First-principles data

Crystal & Case & Functional & Remark & Result \\
\hline
tetragonal Si3Ge(112) [diamond structure (110)] on a cubic Si(110) substrate & - & r2SCAN+rVV10 & - & work of separation 3.60 J/m²; shortest distance across 2.35 Å; interface dipole 0.00 eV \\
cubic CuBr(110)/tetragonal Ga2AsP(100) [zincblende (110)] heterojunction & - & r2SCAN+rVV10 with dielectric-dependent hybrid r2SCAN band edges & not checked against measurements & valence offset (film less substrate) -0.68 eV; conduction offset (film less substrate) 0.15 eV \\
ScSi in contact with F-terminated diamond(001) & - & r2SCAN with HSE06 band edges & this method failed its lab check & electron barrier 0.33 eV; hole barrier 4.96 eV \\
Sb(0001)/VB(111) (CrB structure) & - & r2SCAN+rVV10 & - & work of separation 1.34 J/m²; contact angle 0 degrees; spacing 2.09 Å \\
Rh(111)/Ta3N5(011) (pseudobrookite structure) & - & r2SCAN+rVV10 & - & spacing 1.31 Å \\
hexagonal WSe2(0001)/trigonal HfS2(0001) heterojunction & - & r2SCAN+rVV10 with HSE06 band edges & - & valence offset (film less substrate) 1.72 eV; conduction offset (film less substrate) 1.29 eV \\
TiSb in contact with 4H-SiC(000-1) & - & DFT-r2SCAN & - & interface energy 1.39 J/m² \\
Pm-3m FeCo(110) on P63/mmc YSF(0001) & - & r2SCAN+rVV10 & - & shortest distance across 2.00 Å; interface dipole -0.15 eV \\
hexagonal Be(0001) on a cubic Yb(100) substrate & - & r2SCAN+rVV10 & - & work of separation 2.27 J/m²; shortest distance across 2.66 Å \\
trigonal CaI2(0001) with a cubic ZrMo2(100) overlayer & - & r2SCAN+rVV10 with HSE06 band edges & this method failed a lab check: a barrier's change between two metals on one substrate & electron barrier 0.67 eV; hole barrier 3.61 eV \\
Zr3Ir in contact with ZnO(0001) & - & r2SCAN with HSE06 band edges & this method failed its lab check & electron barrier 0.02 eV; hole barrier 2.48 eV \\
amorphous Al0.6Ge0.4O1.7 on 4H-SiC & - & r2SCAN with hybrid band edges & a learned potential made the glass; this method failed a lab check: barrier for electrons & electron barrier 0.571 eV \\
Y3Ga/a-HfO2 stack & - & DFT-r2SCAN & a learned potential made the glass & work function of the parted electrode 3.070 eV \\
β-(InxGa1−x)2O3 (x = 0.125)–β-(AlxGa1−x)2O3 (x = 0.375) heterointerface (substrate: β-Ga2O3(−201)) & - & a dielectric-dependent hybrid with spin–orbit coupling & - & electron barrier from the first layer into the second 0.618 eV; theoretical first layer's gap 4.871 eV; theoretical second layer's gap 5.731 eV \\
a-Ga2O3 on a GaAs substrate & - & DFT-r2SCAN & a learned potential made the glass; this method failed its lab check & insulator density 4.987 g/cm³; insulator's optical permittivity 3.396 \\
P-3m1 PtSe2(0001) on Pm-3m SrTiO3(100) & - & r2SCAN+rVV10 & - & shortest distance across 3.12 Å \\
P-6m2 NbN(10-10) on Pnma IrGe(001) & - & r2SCAN+rVV10 & - & work of separation 1.91 J/m²; shortest distance across 1.90 Å; contact potential 0.81 eV \\
fluorite CaF2(111) on a SiO2(110) [I-42d] substrate & - & r2SCAN+rVV10 & - & shortest distance across 1.60 Å \\
tetragonal AgInSe2(110)/cubic InAs(110) heterojunction & - & DFT-HSE06 & not checked against measurements & valence offset (film less substrate) -0.48 eV; conduction offset (film less substrate) 0.12 eV \\
Pt2Si in contact with Si(111), with segregated Mg & - & r2SCAN with HSE06 band edges & this method failed its lab check & electron barrier 0.48 eV; hole barrier 0.64 eV \\
cubic InAs(110) on a chalcopyrite CuAlTe2(110) substrate & - & r2SCAN+rVV10 & - & work of separation 1.19 J/m²; shortest distance across 2.34 Å; interface dipole -0.15 eV \\
F-43m InSb(110) on Cmc21 ZrGeTe4(010) & - & r2SCAN+rVV10 & - & work of separation 0.18 J/m²; shortest distance across 2.80 Å; interface dipole -0.62 eV \\
Ni(111)/BaWO4(001) (scheelite structure) & - & r2SCAN+rVV10 & - & spacing 2.13 Å \\
cubic ScAuSn(100) on a rhombohedral NaRhO2(10-14) substrate & - & r2SCAN+rVV10 & - & work of separation 1.47 J/m²; shortest distance across 2.05 Å; interface dipole 0.37 eV \\
ScAu in contact with InGaP2(001) & - & DFT-r2SCAN & - & interface energy -0.16 J/m² \\
PtAl2 in contact with AlAs(001) & - & DFT-r2SCAN & - & interface energy 1.12 J/m² \\
TaB2 in contact with Ge(110) & - & DFT-r2SCAN & - & interface energy 1.41 J/m² \\
orthorhombic SrRuO3(010) on an orthorhombic Sr3P4(110) substrate & - & r2SCAN+rVV10 & - & shortest distance across 1.64 Å; interface dipole 1.58 eV \\
a-Si0.6La0.4O1.8 on a GaN substrate & - & DFT-r2SCAN & a learned potential made the glass & insulator density 4.076 g/cm³; insulator's optical permittivity 2.962 \\
BiHf/a-ZrO2 stack & - & r2SCAN with HSE06 band edges & a learned potential made the glass; doubtful & hole barrier 4.254 eV \\
Ga substituting for Ge or Si at the Si/Si0.75Ge0.25(001) interface & 0.83×10¹⁴ per cm² & DFT-r2SCAN & the alloy is an ordered stand-in & segregation energy (from the interior of Si0.75Ge0.25) 0.03 eV; segregation energy (from the interior of Si) -0.10 eV \\
I4/mmm CaO2(001) on P2/c LuTaO4(11-1) & - & r2SCAN+rVV10 & - & work of separation 0.96 J/m²; shortest distance across 2.25 Å; interface dipole -1.48 eV \\